First-principles data

At the DFT (r2SCAN) level, the (11$\bar{2}$0) surface plane of Ta$_{2}$NbWC$_{2}$ (space group P3m1, #156) (film thickness 6.2 Å) shows a density of states within about 0.2 eV of the Fermi energy of 0.696 states/eV per atom.
At the DFT (r2SCAN) level, Co$_{2}$AlGe$_{2}$ (space group P$\bar{3}$m1, #164) shows a density of states within about 0.2 eV of the Fermi energy of 0.374 states/eV per atom.
According to DFT (r2SCAN), a (110) film of Y5RuCu4 (about 7 Å thick, with Ag for the outermost Cu) has a density of states within about 0.2 eV of the Fermi energy of 0.785 states/eV per atom.
At the vdW-DF-cx level, Sc4AsSe4 (space group I4/m) shows a density of states within about 0.2 eV of the Fermi energy of 0.302 states/eV per atom.
At the DFT (r2SCAN) level, the (110) surface plane of Ni$_{4}$Zn (space group I4/m, #87) (film thickness 3.9 Å) shows a density of states within about 0.2 eV of the Fermi energy of 0.878 states/eV per atom, a DOS spin polarization near E$_{F}$ of -64.00 % and a maximum site-projected spin moment of 0.788 μB.
At the mBEEF level, a (110)-oriented slab of ThIrBi (about 7 Å thick, with yttrium in place of the outermost thorium) shows a density of states within about 0.2 eV of the Fermi energy of 0.862 states/eV per atom.
At the DFT (r2SCAN) level, In$_{2}$GeSTe$_{2}$ (space group I4mm, #107) shows a density of states within about 0.2 eV of the Fermi energy of 0.442 states/eV per atom.
According to DFT (LDA), TaCoCuAl (space group P4mm, #99) has a density of states within about 0.2 eV of the Fermi energy of 0.616 states/eV per atom and an avg. Fermi velocity v$_{F}$ of 3.659 10⁵ m/s.
According to HSE03, the (100) surface plane of Mn$_{3}$B$_{4}$ (space group Immm, #71) (film thickness 7.3 Å) has a density of states within about 0.2 eV of the Fermi energy of 0.257 states/eV per atom, a DOS spin polarization near E$_{F}$ of -26.18 % and a maximum site-projected spin moment of 3.676 μB.
At the HISS level, the (010) surface plane of GeSi$_{3}$C$_{3}$Sn (space group Amm2, #38) (film thickness 6.9 Å) (remark: doubtful) shows a density of states within about 0.2 eV of the Fermi energy of 0.349 states/eV per atom.
At the HISS level, the (001) surface plane of YZn$_{2}$Ge$_{2}$ (space group Cmcm, #63) (film thickness 6.0 Å) shows a density of states within about 0.2 eV of the Fermi energy of 0.428 states/eV per atom.
According to hybrid DFT (HSE06), Pd$_{3}$CuIn$_{2}$ (space group P4/mmm, #123) has a density of states within about 0.2 eV of the Fermi energy of 0.320 states/eV per atom.
At the DFT (r2SCAN) level, the (010) surface plane of MgY$_{3}$Pd$_{2}$CuAl$_{2}$ (space group Amm2, #38) (film thickness 12.3 Å) shows a density of states within about 0.2 eV of the Fermi energy of 0.609 states/eV per atom.
At the HSE12 level, Y2Zn2Al (space group P4/mbm) shows a density of states within about 0.2 eV of the Fermi energy of 0.534 states/eV per atom.
According to DFT (LDA), the (101) surface plane of VMo$_{2}$B$_{2}$ (space group P4/mbm, #127) (film thickness 6.9 Å) has a density of states within about 0.2 eV of the Fermi energy of 0.623 states/eV per atom.
According to PBEsol+SOC, the (001) surface plane of CeSbTe (space group P4/nmm, #129) (film thickness 9.0 Å) has a density of states within about 0.2 eV of the Fermi energy of 3.029 states/eV per atom, a maximum site-projected spin moment of 0.536 μB and a maximum absolute m$_{orb}$ over all atomic sites of 0.766 μB.
According to r2SCAN+SOC, the (11-20) surface of Nb2W3Mo4 (space group P-3m1) (4.5 Å film) has a density of states within about 0.2 eV of the Fermi energy of 0.858 states/eV per atom.
According to DFT-PBEsol, the (100) surface of TiCoGe2 (space group P4/nmm) (7.4 Å film) has a density of states within about 0.2 eV of the Fermi energy of 0.615 states/eV per atom.
According to DFT-PBEsol, the (10-10) surface of Y2Ir3Ga (space group P63/mmc) (4.7 Å film) has a density of states within about 0.2 eV of the Fermi energy of 0.876 states/eV per atom.
According to DFT (r2SCAN), the (11$\bar{2}$0) surface plane of V$_{2}$IrC (space group P6$_{3}$/mmc, #194) (film thickness 7.1 Å) has a density of states within about 0.2 eV of the Fermi energy of 0.738 states/eV per atom.
At the r2SCAN+SOC level, the (110) surface of Sc4Ru3Si (space group P4/mmm) (9.1 Å film) shows a density of states within about 0.2 eV of the Fermi energy of 0.754 states/eV per atom.
According to optB86b-vdW, Bi$_{3}$S$_{4}$ (space group R$\bar{3}$m, #166) has a density of states within about 0.2 eV of the Fermi energy of 0.336 states/eV per atom.
According to r2SCAN+rVV10, the (100) surface plane of Ni$_{3}$Cu$_{7}$ (space group C2/m, #12) (film thickness 12.4 Å) has a density of states within about 0.2 eV of the Fermi energy of 0.635 states/eV per atom.
According to hybrid DFT (HSE06), a (101)-oriented slab of Ti$_{3}$Mo$_{2}$Zn (parent-cubic {310} orientation, thickness of about 9 Å, with replacement of the outermost titanium by vanadium) has a density of states within about 0.2 eV of the Fermi energy of 0.671 states/eV per atom.